Simulation summary

r2SCAN on HSE06 geometries gives a Co substitutional on Ti (Co_Ti) in anatase TiO₂ (No. 141) (charge -2, spin 3/2, about C2 symmetry, nucleus: O with 2 Ti at 1.83 to 1.91 Å and 1 Co at 2.03 Å, 2.03 Å from the atom with the most spin, mean of 2 alike) a ¹⁷O nuclear quadrupole coupling e²Qq/h of -1.03 MHz and a net unpaired spin inside the atomic Voronoi polyhedron of 0.036 electrons.
transition-state theory on rev-vdW-DF2 predicts that a single Ir adatom on monolayer h-BN under 1.5% of biaxial tension (remark: the same calculation in r2SCAN+rVV10 missed its lab check on barriers; functionals disagree on its spin; the prefactor is assumed, and may be tenfold off) has a hopping rate per path in the easiest direction at 25 °C of 600000 s⁻¹, a hopping rate per path in the easiest direction at 100 °C of 1.9e+07 s⁻¹, a hopping rate per path in the easiest direction at 250 °C of 1.1e+09 s⁻¹ and a hopping rate per path in the easiest direction at 400 °C of 1.1e+10 s⁻¹.
r²SCAN gives a Zn atom (bonded to 5 O; 3.88 Å from the defect) at an O vacancy with one H 2.9 Å away (charge -1; as H on metal; the missing O was bonded to 2 Ga and 1 Zn; the metals nearest to the vacant site are In at 2.1 Å, In at 2.1 Å, Zn at 2.2 Å, Zn at 3.3 Å and Ga at 3.4 Å) in amorphous In-Ga-Zn oxide (In:Ga:Zn = 2:1:2) (remark: not checked against measurements; a learned potential made the glass; it may ionize in a larger cell; metals trap two of the electrons, and in HSE06 such forms are almost never as stable as charge +1; includes a lasting rearrangement of the glass; without the cell's charged background, about 0.2 eV higher per unit of positive charge; with the core hole its sign may differ) an initial-state Zn 1s core-level shift (CLS) from the mean Zn binding energy in the defect-free film of -0.24 eV and a ΔEB(Zn 1s, initial state) with respect to the same site in the defect-free cell of 0.01 eV.
rev-vdW-DF2 gives the reaction HCHO* → CH2* + O* on Rh(111) precovered with 3.0 PF3 per nm² (1.01 nm² cell) (remark: this method missed its lab check on clean surfaces' barriers; any barrier to entering the layer is left out) a saddle-point energy with respect to the gaseous reactant of -0.07 eV.
optB88-vdW//rev-vdW-DF2 predicts that N₂H₄* dissociation to 2 NH₂* on the Ru(0001) surface covered with 2.0 CH₂CHCHCH₂ per nm² (1.02 nm² surface supercell) (remark: the same calculation in rev-vdW-DF2 missed its lab check on clean surfaces' barriers) has a barrier height from the adsorbed reactant to the transition state of 0.32 eV, a reverse activation energy relative to the separately adsorbed products of 2.23 eV and a transition-state energy relative to that on the clean surface, both referenced to the gas phase of 0.54 eV.
r²SCAN gives a Mn substitutional on In (Mn_In) in bixbyite In₂O₃ (No. 206) (In site surrounded by 6 O atoms averaging 2.18 Å away, m_tot(q = +1) = 3 μB, m_tot(q = 0) = 4 μB, q = 0 not in its ground-state configuration) (remark: one charge would lose its carrier to a band; such barriers missed their lab check, and real ones can be far lower) a classical electron capture barrier at charge +1 from the configuration coordinate diagram of 0.36 eV.
ωB97X-D3(BJ) gives gaseous SiCl3(iPr-amd)⁺ (doublet, cation of: trichloro(N,N'-diisopropylacetamidinato)silane) a shortest central atom–ligand distance d(Si–Cl) of 2.032 Å, a center-to-ligand d_max(Si–Cl) of 2.050 Å, a shortest central atom–ligand distance d(Si–N) of 1.900 Å, a center-to-ligand d_max(Si–N) of 2.103 Å, a minimum Cl-Si-Cl angle of 100 deg and a largest ∠Cl–Si–Cl of 121 deg.
PBEsol on HSE06 geometries predicts that the complex formed by a Ge substitutional on La and an O self-interstitial (Ge_La–Oᵢ) in A-La₂O₃ (charge +2, spin 1/2, about C1 symmetry, nucleus: La with 7 O at 2.34 to 2.81 Å, 4.78 Å from the atom with the most spin) (remark: the isotropic part lacks core polarization) has a ¹³⁹La isotropic hyperfine coupling constant of 9.68 MHz and an axial component T of the ¹³⁹La A-tensor (A∥ = a_iso + 2T) of 3.22 MHz.
r2SCAN+rVV10 gives the SrVO₃(001)/PbTiO₃(001)/SrRuO₃(001) stack, listed top to bottom, with both electrodes SrO-terminated and tetragonal P4mm PbTiO₃, short-circuited (17 cation planes thick, ending in TiO2, cubic perovskite SrRuO3 and cubic perovskite SrVO3 strained to fit the film, abrupt single-domain model, polarized away from the top interface) (remark: not checked against measurements; carriers spilled into the film in r2SCAN+rVV10, so barriers and fields reflect a pinned band edge, not the interface) an out-of-plane polarization of the mid-film structure, evaluated at zero field of 62.2 μC cm⁻² and a mid-film electric displacement of 59.9 μC cm⁻².
r2SCAN with semicore states predicts that an O atom (bonded to 3 In and 1 Ga at 1.88 to 2.30 Å) in amorphous In-Ga mixed oxide with a molar In-to-Ga ratio of 2:1 (pristine structure from quench run 5) (remark: such values missed their lab check; a learned potential made the glass) has a ¹⁷O quadrupole coupling C_Q (eQV_zz/h) of 2.01 MHz.
HSE06-D3(BJ)//r2SCAN+rVV10 with a ωB97M-V cluster correction gives the reaction O-Ta(OEt)4* + H2O → O-Ta(OH)(OEt)3* + EtOH (co-reactant's ligand exchange; following O-H* + Ta(OEt)5 → O-Ta(OEt)4* + EtOH; the grafted Ta is bonded to one O and one OH of the surface) on α-cristobalite SiO₂(101) with a single-silanol density of 4.9 nm⁻² (1.63 nm² surface cell) (remark: not checked against measurements) a ΔE_ads of the pre-reaction complex (negative when bound) of -0.80 eV, an E_rxn (non-interacting reactants to non-interacting products) of 0.65 eV, a reaction energy ΔEr before product desorption, referenced to the separated reactants of -0.54 eV and an energy of desorption of the volatile reaction product of 1.19 eV.
HSE06+D3(BJ)//r2SCAN+rVV10 gives magnesium cluster (n = 4) on a bare monoclinic-phase HfO₂(1̄11) substrate (most favorable adsorption geometry found, cluster unreacted with the surface) (remark: the same calculation in r2SCAN+rVV10 missed its lab check; rests on an intact structure that is metastable against reacting with the surface; the flat form isn't level) an Eb/n relative to isolated adatoms (positive = attractive) of 0.23 eV.
PBEsol on HSE06 geometries gives a Sc substitutional on Hf (Sc_Hf) in hafnon (HfSiO₄) (charge +1, spin 1, about C1 symmetry, nucleus: O with 1 Si at 1.71 Å, 1 Sc at 2.29 Å and 1 Hf at 2.40 Å, with the most spin) (remark: a lower, rearranged state exists) an a_iso(¹⁷O) of -7.90 MHz, a ¹⁷O dipolar hyperfine coupling T (A∥ = a_iso + 2T) of -30.6 MHz, a ¹⁷O nuclear quadrupole coupling e²Qq/h of -4.80 MHz and a net unpaired spin inside the atomic Voronoi polyhedron of 0.422 electrons.
r2SCAN+rVV10 gives a 2-atom Sb cluster on monolayer MoTe2 (lowest form found, unreacted with the surface) (remark: this method missed its lab check) an Eb/n relative to isolated adatoms (positive = attractive) of 1.20 eV, a reaction energy for cluster(N) → cluster(N−1) + isolated adatom, all adsorbed of 2.41 eV and an average binding energy per atom of the supported cluster, free-atom reference (positive = bound) of 1.61 eV.
HSE gives the complex formed by a F substitutional on O and a N substitutional on O (F_O–N_O) in monoclinic ZrO₂ (charge +1, spin 1/2, on the O site with 3 Zr at a mean 2.09 Å and the O site with 3 Zr at a mean 2.09 Å, about C1 symmetry, nucleus: O with 3 Zr at 2.05 to 2.19 Å, 2.8 Å from the atom with the most spin) (remark: this charge is never the stable one) an a_iso(¹⁷O) of -9.61 MHz, a ¹⁷O dipolar hyperfine coupling T (A∥ = a_iso + 2T) of -5.15 MHz, a ¹⁷O nuclear quadrupole coupling e²Qq/h of -0.74 MHz, a quadrupolar asymmetry parameter ηQ of 0.46, a net unpaired spin inside the atomic Voronoi polyhedron of 0.031 electrons and an integrated s spin density inside the atomic PAW sphere of 0.001 electrons.
HSE predicts that the complex formed by a F substitutional on O and a Sc substitutional on Hf (F_O–Sc_Hf) in ZrHfO₄ (No. 7) (polar orthorhombic phase, Hf and Zr in alternate (001) planes, charge +1, spin 1/2, on the O site with 2 Hf and 1 Zr at a mean 2.11 Å, about C1 symmetry, nucleus: O with 1 Hf at 2.02 Å, 1 Zr at 2.13 Å and 1 Sc at 2.14 Å, 2.78 Å from the atom with the most spin) (remark: a lower, rearranged state exists) has a PAW-sphere p spin population of the atom of 0.020 electrons.
r2SCAN on HSE06 geometries predicts that the complex formed by a Zn substitutional on Al and a Zn substitutional on Al (Zn_Al–Zn_Al) in wurtzite AlN (charge 0, spin 1, about Cs symmetry, nucleus: Al with 4 N at 1.87 to 1.90 Å, 2.91 Å from the atom with the most spin) (remark: sensitive to the k-mesh; the isotropic part lacks core polarization) has a ²⁷Al isotropic hyperfine coupling constant of -9.68 MHz and a ²⁷Al anisotropic hyperfine constant b (A∥ = a + 2b) of 0.30 MHz.
r²SCAN gives cleavage through a sheet of P on Mo sites in the (100) plane of Mo (No. 229) (2.52 P atoms/nm² (1 per 4 primitive surface cells), charge-neutral supercell, cleaved between atomic layers 1.58 Å apart) (remark: r2SCAN probably overstates the clean faces' magnetism) a largest local moment μ_max for a cleavage gap opened by 2.2 Å without relaxation of 0.62 μ_B and a largest site magnetic moment with the two halves moved rigidly far apart of 0.71 μ_B.
GGA-PBEsol predicts that the band of the rock of CH2 bonded to C and Ru (mixed with the bend of OH bonded to two Al; twist of CH2 bonded to C and Ru; the 3rd highest in wavenumber of 3 such; one mode per cell) at the reacting site after the step Ru(dmbd)(CO)3 → Ru(dmbd)(CO)2* + CO (dmbd = 2,3-dimethylbutadiene) on hydroxylated α-Al2O3(0001), with 15.3 bridging OH per nm² (1.4 nm² cell) (remark: such values missed their lab check in r2SCAN+rVV10; the product may have lower forms) has a band position (harmonic approximation) of 747 cm^-1.
rev-vdW-DF2//r2SCAN+rVV10 predicts that the reaction Hf* + 4 F* + 4 Hhfac(g) → Hf vacancy + Hf(hfac)4(g) + 4 HF(g) at a top Hf atom (originally bonded to 6 F) on HfF₄ surface with (1̄11) orientation (surface unit cell of 1.78 nm²) (remark: r2SCAN+rVV10 missed its lab check on which materials etch) has a net reaction energy per atom removed of 2.05 eV.
rev-vdW-DF2 predicts that the band of the O-H stretch of OH bonded to Ga and In (one mode per cell) at the reacting site before the step O-H* + Si(OEt)4 → O-Si(OEt)3* + EtOH on amorphous InGaZnO₄ surface with 6.9 OH groups per nm² (1.2 nm² supercell) (remark: not checked against measurements; one small patch, and a learned potential made the glass) has an IR intensity per cell with the field normal to the surface of 11 km/mol.
rev-vdW-DF2 predicts that gaseous Ga2(C7H17N2O)2(Me)4 (C7H17N2O has SMILES CN(C)CC([O-])CN(C)C) (from the crystal with space group P-1, 1 formula unit per primitive cell, hypothetical packing copied from the In analogue, an ordered model of a disordered crystal) has a lowest harmonic vibrational frequency of 10 cm^-1.
optB88-vdW//rev-vdW-DF2 gives the reaction H2* + F* → HF* + H* on Al-terminated D023-ZrAl3(110) (remark: not checked against measurements) a ΔE_rxn (species adsorbed separately) of 1.49 eV.
r²SCAN predicts that an O vacancy with 2 N in place of 2 O beside it near the interface of amorphous ZrO2 on amorphous Al2O3 (0.1 Å into the amorphous Al2O3 from interface 1) (remark: one site in one model; shallow levels aren't counted; involves a charge at which two N have bonded as N2 or its anion; a nearby site is lower; a lower state of another sort isn't counted; the defect moves or rebonds away from this site; includes a wider rearrangement of the stack) has a stable charge state at the VBM of amorphous ZrO₂ of 6 e and a most stable charge state when EF lies at the CBM of a-ZrO₂ of -2 e.
HSE predicts that the complex formed by a B substitutional on Mg and a Li substitutional on Mg (B_Mg–Li_Mg) in MgO (No. 225) (charge +1, spin 1/2, about Cs symmetry, nucleus: Mg with 6 O at 2.04 to 2.14 Å, 2.14 Å from the atom with the most spin, mean of 2 alike) (remark: HSE06, which gave the structure, may spread the hole too far) has a magnesium-25 quadrupole coupling constant eQV_zz/h of 3.45 MHz, a quadrupolar asymmetry parameter ηQ of 0.67, a net unpaired spin inside the atomic Voronoi polyhedron of -0.006 electrons, an integrated s spin density inside the atomic PAW sphere of -0.001 electrons, a PAW-sphere p spin population of the atom of -0.001 electrons and a d-projected spin magnetization within the atom's PAW sphere of -0.001 electrons.
rev-vdW-DF2 predicts that the reaction PF2O* → PFO* + F* on Pt(111) has a transition-state P–F bond length for the bond being broken of 2.35 Å, a rigid-slab imaginary frequency at the first-order saddle point, given as a positive number of 120 cm^-1, a Q_ads^TS (Bader, net) of -0.36 e and a change in forward activation energy on including zero-point energy of -0.05 eV.
ωB97M-V/SMD//B3LYP-D4 with no outer waters gives the aqueous half-reaction [TeO₂F₃(OH)]²⁻ + 2 H⁺ + 2 e⁻ → [TeOF₃(OH)]²⁻ + H₂O (remark: this method missed its lab check; the method's mean absolute error on like measurements is 0.49 V) a standard redox potential (vs. SHE) of 1.03 V.
r²SCAN predicts that B diffusion along the Σ13 (510)[001] symmetric tilt grain boundary in bcc W (remark: this method missed its lab check) has a diffusion activation energy along [001], including any defect formation of 3.16 eV, a diffusion activation energy along [15̄0], including any defect formation of 4.58 eV, a change in diffusion activation energy from bulk to boundary (direction of lowest activation energy) of 1.46 eV and a Qgb − Qv + E_seg (minimum over directions, E_seg < 0 for segregation) of -3.35 eV.
r²SCAN predicts that a Zn atom (bonded to 4 O; 3.36 Å from the defect) at an O vacancy holding one H (charge -1; as H on metal; the missing O was bonded to 4 Zn; nearest metals Zn at 1.6 Å, Zn at 1.7 Å, Zn at 1.7 Å, Zn at 2.2 Å and Zn at 3.5 Å) in amorphous Ga-Zn mixed oxide with a molar Ga-to-Zn ratio of 1:5 (remark: not checked against measurements; a learned potential made the glass; metals trap two of the electrons, and in HSE06 such forms are almost never as stable as charge +1; without the cell's charged background, about 0.2 eV higher per unit of positive charge; with the core hole its sign may differ) has an initial-state Zn 1s core-level shift (CLS) from the mean Zn binding energy in the defect-free film of -0.14 eV and a ΔEB(Zn 1s, initial state) with respect to the same site in the defect-free cell of -0.11 eV.
r2SCAN+rVV10 predicts that ZrO₂:Sc (Pca2₁, 12.5% cation-site substitution, 3.12% of O sites vacant for charge balance) ((111)-oriented film at 0% biaxial strain, single Zr₂₈Sc₄O₆₂ special quasirandom structure) (remark: the polar phase is strongly distorted) has an average transverse effective charge Z*T of Sc of 3.96 e, an average transverse effective charge Z*T of Zr of 5.32 e and an average transverse effective charge Z*T of O of -2.66 e.
ωB97M-V//r2SCAN+rVV10 predicts that the ligand transfer F* + BCl3 → Cl* + BFCl2, which hands Cl to a top Mg atom (originally bonded to 5 F; already with 1 Cl in place of as many F) on MgF₂ surface with (110) orientation (surface unit cell of 1.58 nm²) (remark: r2SCAN+rVV10 missed its lab check on barriers; a lower path may exist) has an activation energy from the adsorbed state of 1.03 eV, an ETS − E_separated reactants of -0.06 eV and an activation energy of the reverse reaction, measured from the adsorbed products of 0.33 eV.
HSE gives a Si vacancy near the SiO₂/4H-SiC(11̄00) interface (interface 1, 3.7 Å deep in SiC (4H polytype), site with C coordination number 4) (remark: one site in one model; the defect moves or rebonds away from this site; this method missed its lab check) an optical charge-transition level from charge +1 to 0, relative to the 4H-SiC VBM of 2.47 eV, a Franck-Condon shift in the final state of the +1 → 0 charge transition of 0.49 eV, an optical charge-transition level from charge 0 to +1, relative to the 4H-SiC VBM of 1.45 eV, a Franck-Condon shift in the final state of the 0 → +1 charge transition of 0.53 eV and a 1D configuration coordinate offset ΔQ, charge states +1/0 of 1.8 amu^½ Å.